Calculated properties

Within DFT-PBEsol, Co2Ta (Fd-3m) is found to have an elastic constant C44 of 156.7 GPa, a largest spin moment on one atom of 0.305 μB, a Poisson's ratio (Hill average) of 0.281, a longitudinal speed of sound in a polycrystal of 5.812 km/s, a transverse speed of sound in a polycrystal of 3.209 km/s and an elastic Debye temperature of 462.2 K.

BiGaPd4Y4 (P4/m) was studied in PET-OMAD-S (machine-learned potential), where its elastic constant C44 equals 36.22 GPa.

In3GaTe4 (P3m1) was studied in PET-OMAD-S+D3(BJ) (machine-learned potential), where its elastic constant C44 equals 13.13 GPa.

Within SevenNet-l3i5 (machine-learned potential), PdPt2Co9 (P4/mmm) is found to have an elastic constant C44 of 125.9 GPa.